Computed values

At the r2SCAN meta-GGA level, TbCoNiSi6 (Cmcm, #63) (element: Ni) shows a mean screening shift of the Ni 2p3/2 core level of 0.17 eV.

According to r2SCAN meta-GGA, LiNi2P2 (I4/mmm, #139) (element: Ni) has a mean screening shift of the Ni 2p3/2 core level of -0.19 eV.

According to r2SCAN meta-GGA, CaNiBN (P4/nmm) (element: Ni) has a mean screening shift of the Ni 2p3/2 core level of 0.02 eV.

According to r2SCAN meta-GGA, NdNi4Al (Cmmm, #65) (element: Ni) has a mean screening shift of the Ni 2p3/2 core level of -0.19 eV.